We ran r²SCAN+rVV10 on tetragonal Mg₄CsSb₂As (P4/mmm) and found that its distance to the next valence band is 0.00 eV.

We ran r2SCAN on rhombohedral YLi₃S₃ (R3̄) and found that its volume is 19.3 Å³/atom.

When triclinic C₁₈H₂₀CuN₆O₁₄ (P1̄) is calculated with HSE06, the calculated band gap is 2.93 eV.

When orthorhombic AlTa (Cmmm) is calculated with r2SCAN, the nearest neighbours (Al–Al) is 2.81 Å and the nearest neighbours (Ta–Ta) is 2.81 Å.

When AgScTe2 (P-3m1) is calculated with r²SCAN+rVV10, the electron density of states mass is 1.4 m_e, the effective density of conduction states at 300 K is 4.1e+19 per cm³, the distance to the next conduction band is 1.26 eV, the hole mass is 0.24 m_e, the hole density of states mass is 0.50 m_e and the effective density of valence states at 300 K is 8.9e+18 per cm³.

We ran r2SCAN on triclinic WTmO₄Cl (P1̄) and found that its mean Bader basin volume (Tm) is 12.5 Å³, its mean Bader basin volume (W) is 11.1 Å³, its mean Bader basin volume (O) is 15.8 Å³ and its mean Bader basin volume (Cl) is 30.0 Å³.

When rhombohedral HfCr₃Cu₂Se₈ (R3̄m) is calculated with r2SCAN, the formation energy is -0.86 eV/atom.

When monoclinic PbH₂F₆ (C2/c) is calculated with r²SCAN+rVV10, the energy above hull is 42 meV/atom, the cohesive energy is 3.33 eV/atom, the density is 5.48 g/cm³ and the formation energy with spin-orbit coupling is -1.841 eV/atom.

When tetragonal Rh₂ZrMg (P4/mmm) is calculated with r2SCAN, the mean Bader basin volume (Mg) is 5.2 Å³, the mean Bader basin volume (Zr) is 12.9 Å³ and the mean Bader basin volume (Rh) is 23.1 Å³.

When triclinic MnTl₂NaBr₆ (P1̄) is calculated with HSE06, the calculated least direct gap is 1.06 eV and the calculated band gap with spin-orbit coupling is 0.99 eV.

We ran r2SCAN on tetragonal Sn₄In₃MgBa₂ (P4̄m2) and found that its plasma frequency is 4.49 eV, its rms Fermi velocity is 9.45 ×10⁵ m/s, its resistivity times mean free path is 25.2 ×10⁻¹⁶ Ω m², its lowest plasma frequency is 0.97 eV, its highest plasma frequency is 5.45 eV and its resistivity times mean free path along best axis is 17.4 ×10⁻¹⁶ Ω m².

When B2 ZnZr is calculated with r2SCAN, the interband ε2 (3 eV) is 18 and the interband ε2 (5 eV) is 6.2.